Computed values

compound, case, theory, remark, net reaction energy per atom removed [eV]
amorphous Al2O3 surface with an F coverage of 7.2 nm⁻², "reaction Al* + 3 F* + 3 SiBr4(g) → Al vacancy + AlBr3(g) + 3 SiFBr3(g) at a top Al atom (originally bonded to 2 O and 2 F), 1.11 nm^2 surface supercell", RPBE//r2SCAN+rVV10, "r2SCAN+rVV10 missed its lab check on which materials etch; one patch of a glass that a learned potential made; the surface is metastable, as it has a lower form", 0.97
amorphous AlF3, "reaction Al* + 3 F* + H2(g) → Al vacancy + AlHF2(g) + HF(g) at a top Al atom (originally bonded to 5 F), 1.39 nm² cell", r2SCAN+rVV10, this method missed its lab check on which materials etch; one site of one small amorphous model, 6.01
beta-ZrF4 (100), "reaction Zr* + 4 F* + Al(CH3)3(g) → Zr vacancy + ZrF3(CH3)(g) + AlF(CH3)2(g) at a top Zr atom (originally bonded to 6 F), 1.54 nm^2 surface supercell", r2SCAN+rVV10, this method missed its lab check on which materials etch, 3.67
beta-ZrF4 (100), "reaction Zr* + 4 F* + 3 C2H6(g) → Zr vacancy + ZrF(C2H5)3(g) + 3 HF(g) at a top Zr atom (originally bonded to 6 F), 1.54 nm^2 surface supercell", ωB97M-V//r2SCAN+rVV10, r2SCAN+rVV10 missed its lab check on which materials etch, 11.01